First-principles data

## initially bare Si(100), with buckled dimers (p(2×2)), then modified (added HF: 3.4 per nm²), recoil ejection of H from the surface, kick along the outward normal to the H atom, which has 1 H-Si bond to the surface and lies 0.08 Å below the highest atom, 1.18 nm² cell at 0 K
r2SCAN molecular dynamics results
remark: this method missed its lab check on differences between elements' cohesive energies
recoil ejection threshold: 3.60 eV
E_th(recoil)/E_removal(frozen atoms): 1.03

## rearranged form of amorphous InGaZnO4 with OH, then modified (added HCl: 6.9 per nm²), recoil ejection of ZnCl2 from the surface, kick along the outward normal to the group ZnCl2 as a whole, which has 2 Zn-Cl bonds to the surface and whose Zn lies 2.13 Å below the highest atom, 1.16 nm² cell at 0 K
r2SCAN molecular dynamics results
remark: not checked against measurements; may be off, as the trajectory didn't conserve energy well; a learned potential made the glass; the threshold for a recoil of one of its atoms alone could be quite different
recoil ejection threshold: 2.77 eV
E_th(recoil)/E_removal(frozen atoms): 0.87